HSE06 gives Pd on Si's site in 4H-SiC (P63mc) (in its lowest form at each charge) (remark: not checked against measurements) a change in defect formation energy at -1.5% volumetric strain under hydrostatic deformation, charge state 0 of 138 meV, a change in defect formation energy at +1.5% volumetric strain under hydrostatic deformation, charge state 0 of -134 meV, a change in defect formation energy at -2% biaxial strain in the (001) plane for charge state 0 of 244 meV, a change in defect formation energy at +2% biaxial strain in the (001) plane for charge state 0 of -260 meV, a formation energy at -1% strain under [100] uniaxial stress relative to the unstrained crystal, charge state 0, energetically most favourable orientation of 1 meV and a formation energy at +1% strain under [100] uniaxial stress relative to the unstrained crystal, charge state 0, energetically most favourable orientation of -98 meV. RPBE predicts that substitutional iridium (Ir<sub>Co</sub>) in hcp cobalt (No. 194) (remark: this method missed its lab check) has a change in defect formation energy at -1.5% volumetric strain under hydrostatic deformation of 90 meV, a change in defect formation energy at +1.5% volumetric strain under hydrostatic deformation of -86 meV, a ΔE<sub>f</sub> at -2% biaxial strain in the (001) plane of 206 meV, a ΔE<sub>f</sub> at +2% biaxial strain in the (001) plane of -173 meV, a strain-induced shift in formation energy, uniaxial stress along [100], ε = -1% of 28 meV and a strain-induced shift in formation energy, uniaxial stress along [100], ε = +1% of -25 meV. HSE06 predicts that a lanthanum atom occupying a calcium lattice site (La<sub>Ca</sub>) in α-calcium fluoride (lowest-energy configuration for each charge state) (remark: not checked against measurements) has a formation enthalpy change ΔH<sub>f</sub> of the defect (q = +1, E<sub>F</sub> = E<sub>VBM</sub>) at -1.5% hydrostatic volumetric strain of 80 meV, a formation enthalpy change ΔH<sub>f</sub> of the defect (q = +1, E<sub>F</sub> = E<sub>VBM</sub>) at +1.5% hydrostatic volumetric strain of -76 meV, a strain-induced change in formation energy of the defect in charge state +1 with the Fermi level at the valence band maximum, most favourable orientation, (001) biaxial strain of -2% of 226 meV, a strain-induced change in formation energy of the defect in charge state +1 with the Fermi level at the valence band maximum, most favourable orientation, (001) biaxial strain of +2% of -31 meV, a formation energy at -1% strain under [110] uniaxial stress relative to the unstrained crystal, charge state +1, energetically most favourable orientation, Fermi level at the valence band maximum of 28 meV and a formation energy at +1% strain under [110] uniaxial stress relative to the unstrained crystal, charge state +1, energetically most favourable orientation, Fermi level at the valence band maximum of -5 meV. HSE06 predicts that the carbon–vacancy complex (C<sub>N</sub>–V<sub>N</sub>) in zinc-blende boron nitride (lowest-energy configuration for each charge state) (remark: not checked against measurements) has a change in defect formation energy at -1.5% volumetric strain under hydrostatic deformation, charge state 0 of 25 meV, a change in defect formation energy at +1.5% volumetric strain under hydrostatic deformation, charge state 0 of -35 meV, a ΔE<sub>f</sub> at -2% biaxial strain in the (001) plane, lowest-energy defect orientation, q = 0 of -29 meV, a ΔE<sub>f</sub> at +2% biaxial strain in the (001) plane, lowest-energy defect orientation, q = 0 of -126 meV, a formation energy at -1% strain under [110] uniaxial stress relative to the unstrained crystal, charge state 0, energetically most favourable orientation of -3 meV and a formation energy at +1% strain under [110] uniaxial stress relative to the unstrained crystal, charge state 0, energetically most favourable orientation of -42 meV. HSE06 predicts that Sn on Ga's site next to Zn on Ga's site in InGaZnO4 (P2/m) (with its cations ordered, in its lowest form at each charge) (remark: not checked against measurements) has a change in defect formation energy at -1.5% volumetric strain under hydrostatic deformation, charge state 0 of 167 meV, a change in defect formation energy at +1.5% volumetric strain under hydrostatic deformation, charge state 0 of -163 meV, a change in defect formation energy at -2% biaxial strain in the (001) plane for charge state 0 of 169 meV, a change in defect formation energy at +2% biaxial strain in the (001) plane for charge state 0 of -118 meV, a change in defect formation energy at -1% strain under uniaxial stress along [100], charge state 0 of 12 meV and a change in defect formation energy at +1% strain under uniaxial stress along [100], charge state 0 of -12 meV. HSE06 gives Sb on Si's site in beta-Si3N4 (P63/m) (in its lowest form at each charge) (remark: not checked against measurements) a formation enthalpy change ΔH<sub>f</sub> of the defect (q = +1, E<sub>F</sub> = E<sub>VBM</sub>) at -1.5% hydrostatic volumetric strain of 234 meV, a formation enthalpy change ΔH<sub>f</sub> of the defect (q = +1, E<sub>F</sub> = E<sub>VBM</sub>) at +1.5% hydrostatic volumetric strain of -229 meV, a formation energy at -2% (001) biaxial strain relative to the unstrained crystal, charge state +1, Fermi level at the valence band maximum of 477 meV, a formation energy at +2% (001) biaxial strain relative to the unstrained crystal, charge state +1, Fermi level at the valence band maximum of -470 meV, a formation energy at -1% strain under [100] uniaxial stress relative to the unstrained crystal, charge state +1, energetically most favourable orientation, Fermi level at the valence band maximum of 59 meV and a formation energy at +1% strain under [100] uniaxial stress relative to the unstrained crystal, charge state +1, energetically most favourable orientation, Fermi level at the valence band maximum of -82 meV. HSE06 gives As on C's site next to N on C's site in C (Fd-3m) (in its lowest form at each charge) a formation enthalpy change ΔH<sub>f</sub> of the defect (q = +1, E<sub>F</sub> = E<sub>VBM</sub>) at -1.5% hydrostatic volumetric strain of 546 meV, a formation enthalpy change ΔH<sub>f</sub> of the defect (q = +1, E<sub>F</sub> = E<sub>VBM</sub>) at +1.5% hydrostatic volumetric strain of -533 meV, a strain-induced change in formation energy of the defect in charge state +1 with the Fermi level at the valence band maximum, most favourable orientation, (001) biaxial strain of -2% of 1215 meV, a strain-induced change in formation energy of the defect in charge state +1 with the Fermi level at the valence band maximum, most favourable orientation, (001) biaxial strain of +2% of -1094 meV, a formation energy at -1% strain under [110] uniaxial stress relative to the unstrained crystal, charge state +1, energetically most favourable orientation, Fermi level at the valence band maximum of 298 meV and a formation energy at +1% strain under [110] uniaxial stress relative to the unstrained crystal, charge state +1, energetically most favourable orientation, Fermi level at the valence band maximum of -369 meV. HSE06 gives the vacancy–hydrogen complex (V<sub>Be</sub>–H<sub>i</sub>) in wurtzite beryllium oxide (lowest-energy configuration for each charge state) (remark: not checked against measurements) a change in defect formation energy at -1.5% volumetric strain under hydrostatic deformation, charge state 0 of 53 meV, a change in defect formation energy at +1.5% volumetric strain under hydrostatic deformation, charge state 0 of -60 meV, a change in defect formation energy at -2% biaxial strain in the (001) plane for charge state 0 of 125 meV, a change in defect formation energy at +2% biaxial strain in the (001) plane for charge state 0 of -181 meV, a formation energy at -1% strain under [100] uniaxial stress relative to the unstrained crystal, charge state 0, energetically most favourable orientation of 17 meV and a formation energy at +1% strain under [100] uniaxial stress relative to the unstrained crystal, charge state 0, energetically most favourable orientation of -48 meV. HSE06 predicts that C on O's site next to Ti on Ga's site in β-Ga2O3 (C2/m) (in its lowest form at each charge) (remark: not checked against measurements) has a formation enthalpy change ΔH<sub>f</sub> of the defect (q = +1, E<sub>F</sub> = E<sub>VBM</sub>) at -1.5% hydrostatic volumetric strain of 96 meV, a formation enthalpy change ΔH<sub>f</sub> of the defect (q = +1, E<sub>F</sub> = E<sub>VBM</sub>) at +1.5% hydrostatic volumetric strain of -94 meV, a formation energy at -2% (001) biaxial strain relative to the unstrained crystal, charge state +1, Fermi level at the valence band maximum of 478 meV, a formation energy at +2% (001) biaxial strain relative to the unstrained crystal, charge state +1, Fermi level at the valence band maximum of -347 meV, a ΔE<sub>f</sub> (q = +1, E<sub>F</sub> = E<sub>VBM</sub>) at -1% strain under uniaxial stress along [100] of 105 meV and a ΔE<sub>f</sub> (q = +1, E<sub>F</sub> = E<sub>VBM</sub>) at +1% strain under uniaxial stress along [100] of -98 meV. HSE06 predicts that a fluorine atom occupying an oxygen lattice site (F<sub>O</sub>) in sapphire (alumina) (lowest-energy configuration for each charge state) (remark: not checked against measurements) has a formation enthalpy change ΔH<sub>f</sub> of the defect (q = +1, E<sub>F</sub> = E<sub>VBM</sub>) at -1.5% hydrostatic volumetric strain of 41 meV, a formation enthalpy change ΔH<sub>f</sub> of the defect (q = +1, E<sub>F</sub> = E<sub>VBM</sub>) at +1.5% hydrostatic volumetric strain of -42 meV, a formation energy at -2% (001) biaxial strain relative to the unstrained crystal, charge state +1, Fermi level at the valence band maximum of 129 meV, a formation energy at +2% (001) biaxial strain relative to the unstrained crystal, charge state +1, Fermi level at the valence band maximum of 72 meV, a formation energy at -1% strain under [100] uniaxial stress relative to the unstrained crystal, charge state +1, energetically most favourable orientation, Fermi level at the valence band maximum of 13 meV and a formation energy at +1% strain under [100] uniaxial stress relative to the unstrained crystal, charge state +1, energetically most favourable orientation, Fermi level at the valence band maximum of -10 meV. HSE06 predicts that the carbon–fluorine complex (C<sub>Si</sub>–F<sub>O</sub>) in quartz (silica) (No. 154) (lowest-energy configuration for each charge state) (remark: not checked against measurements) has a formation enthalpy change ΔH<sub>f</sub> of the defect (q = +1, E<sub>F</sub> = E<sub>VBM</sub>) at -1.5% hydrostatic volumetric strain of -62 meV, a formation enthalpy change ΔH<sub>f</sub> of the defect (q = +1, E<sub>F</sub> = E<sub>VBM</sub>) at +1.5% hydrostatic volumetric strain of 68 meV, a formation energy at -2% (001) biaxial strain relative to the unstrained crystal, charge state +1, Fermi level at the valence band maximum of -177 meV, a formation energy at +2% (001) biaxial strain relative to the unstrained crystal, charge state +1, Fermi level at the valence band maximum of 198 meV, a formation energy at -1% strain under [100] uniaxial stress relative to the unstrained crystal, charge state +1, energetically most favourable orientation, Fermi level at the valence band maximum of -85 meV and a formation energy at +1% strain under [100] uniaxial stress relative to the unstrained crystal, charge state +1, energetically most favourable orientation, Fermi level at the valence band maximum of 22 meV. HSE06 gives a zinc atom occupying a hafnium lattice site (Zn<sub>Hf</sub>) in monoclinic ordered Hf<sub>0.5</sub>Zr<sub>0.5</sub>O<sub>2</sub> (No. 7) (ordered phase of the alloy, minimum-energy defect configuration at each q) (remark: not checked against measurements) a formation enthalpy change ΔH<sub>f</sub> of the defect (q = -2, E<sub>F</sub> = E<sub>VBM</sub>) at -1.5% hydrostatic volumetric strain of 64 meV, a formation enthalpy change ΔH<sub>f</sub> of the defect (q = -2, E<sub>F</sub> = E<sub>VBM</sub>) at +1.5% hydrostatic volumetric strain of -64 meV, a formation energy at -2% (001) biaxial strain relative to the unstrained crystal, charge state -2, Fermi level at the valence band maximum of 12 meV, a formation energy at +2% (001) biaxial strain relative to the unstrained crystal, charge state -2, Fermi level at the valence band maximum of -86 meV, a ΔE<sub>f</sub> (q = -2, E<sub>F</sub> = E<sub>VBM</sub>) at -1% strain under uniaxial stress along [100] of -30 meV and a ΔE<sub>f</sub> (q = -2, E<sub>F</sub> = E<sub>VBM</sub>) at +1% strain under uniaxial stress along [100] of 21 meV. HSE06 gives the carbon–fluorine complex (C<sub>i</sub>–F<sub>i</sub>) in Si (silicon) (lowest-energy configuration for each charge state) a change in defect formation energy at -1.5% volumetric strain under hydrostatic deformation, charge state 0 of 145 meV, a change in defect formation energy at +1.5% volumetric strain under hydrostatic deformation, charge state 0 of -141 meV, a ΔE<sub>f</sub> at -2% biaxial strain in the (001) plane, lowest-energy defect orientation, q = 0 of -60 meV, a ΔE<sub>f</sub> at +2% biaxial strain in the (001) plane, lowest-energy defect orientation, q = 0 of -381 meV, a formation energy at -1% strain under [110] uniaxial stress relative to the unstrained crystal, charge state 0, energetically most favourable orientation of -57 meV and a formation energy at +1% strain under [110] uniaxial stress relative to the unstrained crystal, charge state 0, energetically most favourable orientation of -116 meV. HSE06 predicts that P on Si's site in ZrSiO4 (I41/amd) (in its lowest form at each charge) (remark: not checked against measurements) has a formation enthalpy change ΔH<sub>f</sub> of the defect (q = +1, E<sub>F</sub> = E<sub>VBM</sub>) at -1.5% hydrostatic volumetric strain of -34 meV, a formation enthalpy change ΔH<sub>f</sub> of the defect (q = +1, E<sub>F</sub> = E<sub>VBM</sub>) at +1.5% hydrostatic volumetric strain of 32 meV, a formation energy at -2% (001) biaxial strain relative to the unstrained crystal, charge state +1, Fermi level at the valence band maximum of -1 meV, a formation energy at +2% (001) biaxial strain relative to the unstrained crystal, charge state +1, Fermi level at the valence band maximum of -20 meV, a formation energy at -1% strain under [100] uniaxial stress relative to the unstrained crystal, charge state +1, energetically most favourable orientation, Fermi level at the valence band maximum of 2 meV and a formation energy at +1% strain under [100] uniaxial stress relative to the unstrained crystal, charge state +1, energetically most favourable orientation, Fermi level at the valence band maximum of -4 meV. HSE06 predicts that the fluorine–nitrogen complex (F<sub>O</sub>–N<sub>O</sub>) in monoclinic hafnium oxide (lowest-energy configuration for each charge state) (remark: the supercell may bias an open shell's anisotropy; unreliable, as a carrier is only weakly bound; not checked against measurements) has a formation enthalpy change ΔH<sub>f</sub> of the defect (q = -1, E<sub>F</sub> = E<sub>VBM</sub>) at -1.5% hydrostatic volumetric strain of 95 meV, a formation enthalpy change ΔH<sub>f</sub> of the defect (q = -1, E<sub>F</sub> = E<sub>VBM</sub>) at +1.5% hydrostatic volumetric strain of -67 meV, a formation energy at -2% (001) biaxial strain relative to the unstrained crystal, charge state -1, Fermi level at the valence band maximum of 185 meV, a formation energy at +2% (001) biaxial strain relative to the unstrained crystal, charge state -1, Fermi level at the valence band maximum of -157 meV, a ΔE<sub>f</sub> (q = -1, E<sub>F</sub> = E<sub>VBM</sub>) at -1% strain under uniaxial stress along [100] of 85 meV and a ΔE<sub>f</sub> (q = -1, E<sub>F</sub> = E<sub>VBM</sub>) at +1% strain under uniaxial stress along [100] of -82 meV. HSE06 gives interstitial P in zinc-blende GaP (F-43m) (in its lowest form at each charge) (remark: not checked against measurements) a change in defect formation energy at -1.5% volumetric strain under hydrostatic deformation, charge state 0 of 181 meV, a change in defect formation energy at +1.5% volumetric strain under hydrostatic deformation, charge state 0 of -176 meV, a formation energy at -1% strain under [110] uniaxial stress relative to the unstrained crystal, charge state 0, energetically most favourable orientation of -5 meV and a formation energy at +1% strain under [110] uniaxial stress relative to the unstrained crystal, charge state 0, energetically most favourable orientation of -117 meV. HSE06 predicts that a sulfur atom occupying an oxygen lattice site (S<sub>O</sub>) in monoclinic zirconia (lowest-energy configuration for each charge state) (remark: not checked against measurements) has a formation enthalpy change ΔH<sub>f</sub> of the defect (q = +2, E<sub>F</sub> = E<sub>VBM</sub>) at -1.5% hydrostatic volumetric strain of 124 meV, a formation enthalpy change ΔH<sub>f</sub> of the defect (q = +2, E<sub>F</sub> = E<sub>VBM</sub>) at +1.5% hydrostatic volumetric strain of -156 meV, a formation energy at -2% (001) biaxial strain relative to the unstrained crystal, charge state +2, Fermi level at the valence band maximum of 305 meV, a formation energy at +2% (001) biaxial strain relative to the unstrained crystal, charge state +2, Fermi level at the valence band maximum of -378 meV, a ΔE<sub>f</sub> (q = +2, E<sub>F</sub> = E<sub>VBM</sub>) at -1% strain under uniaxial stress along [100] of 1 meV and a ΔE<sub>f</sub> (q = +2, E<sub>F</sub> = E<sub>VBM</sub>) at +1% strain under uniaxial stress along [100] of -7 meV. HSE06 predicts that a manganese atom occupying a titanium lattice site (Mn<sub>Ti</sub>) in anatase titanium dioxide (No. 141) (lowest-energy configuration for each charge state) (remark: the supercell may bias an open shell's anisotropy; not checked against measurements) has a change in defect formation energy at -1.5% volumetric strain under hydrostatic deformation, charge state 0 of -74 meV, a change in defect formation energy at +1.5% volumetric strain under hydrostatic deformation, charge state 0 of 70 meV, a change in defect formation energy at -2% biaxial strain in the (001) plane for charge state 0 of -22 meV, a change in defect formation energy at +2% biaxial strain in the (001) plane for charge state 0 of 28 meV, a change in defect formation energy at -1% strain under uniaxial stress along [100], charge state 0 of -5 meV and a change in defect formation energy at +1% strain under uniaxial stress along [100], charge state 0 of 5 meV. PBEsol predicts that Cu on Al's site in θ-CuAl2 (I4/mcm) (remark: not checked against measurements) has a change in defect formation energy at -1.5% volumetric strain under hydrostatic deformation of -48 meV, a change in defect formation energy at +1.5% volumetric strain under hydrostatic deformation of 45 meV, a ΔE<sub>f</sub> at -2% biaxial strain in the (001) plane of -36 meV, a ΔE<sub>f</sub> at +2% biaxial strain in the (001) plane of -14 meV, a strain-induced shift in formation energy, uniaxial stress along [100], ε = -1% of -4 meV and a strain-induced shift in formation energy, uniaxial stress along [100], ε = +1% of -1 meV. HSE06 predicts that Al on La's site in hexagonal La2O3 (P-3m1) (in its lowest form at each charge) (remark: not checked against measurements) has a change in defect formation energy at -1.5% volumetric strain under hydrostatic deformation, charge state 0 of -43 meV, a change in defect formation energy at +1.5% volumetric strain under hydrostatic deformation, charge state 0 of 20 meV, a change in defect formation energy at -2% biaxial strain in the (001) plane for charge state 0 of -514 meV, a change in defect formation energy at +2% biaxial strain in the (001) plane for charge state 0 of 338 meV, a formation energy at -1% strain under [100] uniaxial stress relative to the unstrained crystal, charge state 0, energetically most favourable orientation of -41 meV and a formation energy at +1% strain under [100] uniaxial stress relative to the unstrained crystal, charge state 0, energetically most favourable orientation of 31 meV. HSE06 predicts that a gold atom occupying a magnesium lattice site (Au<sub>Mg</sub>) in MgO (magnesium oxide) (lowest-energy configuration for each charge state) (remark: not checked against measurements) has a formation enthalpy change ΔH<sub>f</sub> of the defect (q = -1, E<sub>F</sub> = E<sub>VBM</sub>) at -1.5% hydrostatic volumetric strain of 232 meV, a formation enthalpy change ΔH<sub>f</sub> of the defect (q = -1, E<sub>F</sub> = E<sub>VBM</sub>) at +1.5% hydrostatic volumetric strain of -224 meV, a strain-induced change in formation energy of the defect in charge state -1 with the Fermi level at the valence band maximum, most favourable orientation, (001) biaxial strain of -2% of 360 meV, a strain-induced change in formation energy of the defect in charge state -1 with the Fermi level at the valence band maximum, most favourable orientation, (001) biaxial strain of +2% of -466 meV, a formation energy at -1% strain under [110] uniaxial stress relative to the unstrained crystal, charge state -1, energetically most favourable orientation, Fermi level at the valence band maximum of 63 meV and a formation energy at +1% strain under [110] uniaxial stress relative to the unstrained crystal, charge state -1, energetically most favourable orientation, Fermi level at the valence band maximum of -147 meV. HSE06 predicts that an arsenic monovacancy (V<sub>As</sub>) in CuAu-I ordered In<sub>0.5</sub>Ga<sub>0.5</sub>As (No. 115) (ordered phase of the alloy, minimum-energy defect configuration at each q) (remark: not checked against measurements) has a formation enthalpy change ΔH<sub>f</sub> of the defect (q = +1, E<sub>F</sub> = E<sub>VBM</sub>) at -1.5% hydrostatic volumetric strain of -56 meV, a formation enthalpy change ΔH<sub>f</sub> of the defect (q = +1, E<sub>F</sub> = E<sub>VBM</sub>) at +1.5% hydrostatic volumetric strain of 41 meV, a formation energy at -2% (001) biaxial strain relative to the unstrained crystal, charge state +1, Fermi level at the valence band maximum of -89 meV, a formation energy at +2% (001) biaxial strain relative to the unstrained crystal, charge state +1, Fermi level at the valence band maximum of 70 meV, a formation energy at -1% strain under uniaxial stress along [100] (tetragonal axes) relative to the unstrained crystal, charge state +1, energetically most favourable orientation, Fermi level at the valence band maximum of -51 meV and a formation energy at +1% strain under uniaxial stress along [100] (tetragonal axes) relative to the unstrained crystal, charge state +1, energetically most favourable orientation, Fermi level at the valence band maximum of -27 meV. PBEsol predicts that a gold atom occupying a nickel lattice site (Au<sub>Ni</sub>) in MnP-type nickel monosilicide (No. 62) (remark: not checked against measurements) has a change in defect formation energy at -1.5% volumetric strain under hydrostatic deformation of 163 meV, a change in defect formation energy at +1.5% volumetric strain under hydrostatic deformation of -156 meV, a ΔE<sub>f</sub> at -2% biaxial strain in the (001) plane of 279 meV, a ΔE<sub>f</sub> at +2% biaxial strain in the (001) plane of -238 meV, a strain-induced shift in formation energy, uniaxial stress along [100], ε = -1% of 36 meV and a strain-induced shift in formation energy, uniaxial stress along [100], ε = +1% of -35 meV. HSE06 predicts that the vacancy–vacancy complex (V<sub>Al</sub>–V<sub>N</sub>) in AlN (aluminum nitride) (lowest-energy configuration for each charge state) (remark: not checked against measurements) has a formation enthalpy change ΔH<sub>f</sub> of the defect (q = -1, E<sub>F</sub> = E<sub>VBM</sub>) at -1.5% hydrostatic volumetric strain of 76 meV, a formation enthalpy change ΔH<sub>f</sub> of the defect (q = -1, E<sub>F</sub> = E<sub>VBM</sub>) at +1.5% hydrostatic volumetric strain of -99 meV, a formation energy at -2% (001) biaxial strain relative to the unstrained crystal, charge state -1, Fermi level at the valence band maximum of 324 meV, a formation energy at +2% (001) biaxial strain relative to the unstrained crystal, charge state -1, Fermi level at the valence band maximum of -547 meV, a formation energy at -1% strain under [100] uniaxial stress relative to the unstrained crystal, charge state -1, energetically most favourable orientation, Fermi level at the valence band maximum of 69 meV and a formation energy at +1% strain under [100] uniaxial stress relative to the unstrained crystal, charge state -1, energetically most favourable orientation, Fermi level at the valence band maximum of -91 meV. PBEsol gives In on Au's site in Au (Fm-3m) (remark: this method missed its lab check) a change in defect formation energy at -1.5% volumetric strain under hydrostatic deformation of 56 meV, a change in defect formation energy at +1.5% volumetric strain under hydrostatic deformation of -55 meV, a ΔE<sub>f</sub> at -2% biaxial strain in the (111) plane of 17 meV, a ΔE<sub>f</sub> at +2% biaxial strain in the (111) plane of -72 meV, a strain-induced shift in formation energy, uniaxial stress along [100], ε = -1% of -2 meV and a strain-induced shift in formation energy, uniaxial stress along [100], ε = +1% of -6 meV. HSE06 gives a phosphorus interstitial (P<sub>i</sub>) in InP (indium phosphide) (lowest-energy configuration for each charge state) a formation enthalpy change ΔH<sub>f</sub> of the defect (q = +1, E<sub>F</sub> = E<sub>VBM</sub>) at -1.5% hydrostatic volumetric strain of 148 meV, a formation enthalpy change ΔH<sub>f</sub> of the defect (q = +1, E<sub>F</sub> = E<sub>VBM</sub>) at +1.5% hydrostatic volumetric strain of -145 meV, a strain-induced change in formation energy of the defect in charge state +1 with the Fermi level at the valence band maximum, most favourable orientation, (001) biaxial strain of -2% of -40 meV, a strain-induced change in formation energy of the defect in charge state +1 with the Fermi level at the valence band maximum, most favourable orientation, (001) biaxial strain of +2% of -199 meV, a formation energy at -1% strain under [110] uniaxial stress relative to the unstrained crystal, charge state +1, energetically most favourable orientation, Fermi level at the valence band maximum of -4 meV and a formation energy at +1% strain under [110] uniaxial stress relative to the unstrained crystal, charge state +1, energetically most favourable orientation, Fermi level at the valence band maximum of -56 meV. PBEsol predicts that a nickel atom occupying a cobalt lattice site (Ni<sub>Co</sub>) in B20 cobalt monosilicide (No. 198) (remark: a doubtful electronic state; not checked against measurements) has a change in defect formation energy at -1.5% volumetric strain under hydrostatic deformation of 14 meV, a change in defect formation energy at +1.5% volumetric strain under hydrostatic deformation of -14 meV, a ΔE<sub>f</sub> at -2% biaxial strain in the (001) plane of 23 meV, a ΔE<sub>f</sub> at +2% biaxial strain in the (001) plane of -21 meV, a strain-induced shift in formation energy, uniaxial stress along [100], ε = -1% of 4 meV and a strain-induced shift in formation energy, uniaxial stress along [100], ε = +1% of -4 meV. HSE06 predicts that an interstitial nitrogen atom (N<sub>i</sub>) in ZnO (zinc oxide) (lowest-energy configuration for each charge state) (remark: not checked against measurements) has a change in defect formation energy at -1.5% volumetric strain under hydrostatic deformation, charge state 0 of 166 meV, a change in defect formation energy at +1.5% volumetric strain under hydrostatic deformation, charge state 0 of -162 meV, a change in defect formation energy at -2% biaxial strain in the (001) plane for charge state 0 of 256 meV, a change in defect formation energy at +2% biaxial strain in the (001) plane for charge state 0 of -263 meV, a formation energy at -1% strain under [100] uniaxial stress relative to the unstrained crystal, charge state 0, energetically most favourable orientation of 12 meV and a formation energy at +1% strain under [100] uniaxial stress relative to the unstrained crystal, charge state 0, energetically most favourable orientation of -49 meV. PBEsol gives a cobalt atom occupying a scandium lattice site (Co<sub>Sc</sub>) in L12 scandium trialuminide (remark: not checked against measurements) a change in defect formation energy at -1.5% volumetric strain under hydrostatic deformation of -58 meV, a change in defect formation energy at +1.5% volumetric strain under hydrostatic deformation of 52 meV, a formation energy shift under -2% in-plane biaxial strain on (001), energetically preferred orientation of -267 meV, a formation energy shift under +2% in-plane biaxial strain on (001), energetically preferred orientation of 12 meV, an E<sub>form</sub>(ε = -1%) − E<sub>form</sub>(ε = 0), uniaxial σ ∥ [100], lowest-energy orientation of -52 meV and an E<sub>form</sub>(ε = +1%) − E<sub>form</sub>(ε = 0), uniaxial σ ∥ [100], lowest-energy orientation of -31 meV. PBEsol predicts that an aluminum atom occupying a silicon lattice site (Al<sub>Si</sub>) in α-molybdenum disilicide (No. 139) (remark: not checked against measurements) has a change in defect formation energy at -1.5% volumetric strain under hydrostatic deformation of 40 meV, a change in defect formation energy at +1.5% volumetric strain under hydrostatic deformation of -39 meV, a ΔE<sub>f</sub> at -2% biaxial strain in the (001) plane of -19 meV, a ΔE<sub>f</sub> at +2% biaxial strain in the (001) plane of 25 meV, a strain-induced shift in formation energy, uniaxial stress along [100], ε = -1% of -8 meV and a strain-induced shift in formation energy, uniaxial stress along [100], ε = +1% of 1 meV. PBEsol predicts that a silicon atom occupying a nitrogen lattice site (Si<sub>N</sub>) in TiN (titanium nitride) (remark: not checked against measurements) has a change in defect formation energy at -1.5% volumetric strain under hydrostatic deformation of 340 meV, a change in defect formation energy at +1.5% volumetric strain under hydrostatic deformation of -332 meV, a ΔE<sub>f</sub> at -2% biaxial strain in the (001) plane of 764 meV, a ΔE<sub>f</sub> at +2% biaxial strain in the (001) plane of -669 meV, a strain-induced shift in formation energy, uniaxial stress along [100], ε = -1% of 156 meV and a strain-induced shift in formation energy, uniaxial stress along [100], ε = +1% of -143 meV. PBEsol predicts that substitutional rhenium (Re<sub>Mo</sub>) in Mo (molybdenum) (remark: this method missed its lab check) has a change in defect formation energy at -1.5% volumetric strain under hydrostatic deformation of -20 meV, a change in defect formation energy at +1.5% volumetric strain under hydrostatic deformation of 21 meV, a ΔE<sub>f</sub> at -2% biaxial strain in the (110) plane of -25 meV, a ΔE<sub>f</sub> at +2% biaxial strain in the (110) plane of 33 meV, a strain-induced shift in formation energy, uniaxial stress along [100], ε = -1% of -7 meV and a strain-induced shift in formation energy, uniaxial stress along [100], ε = +1% of 6 meV.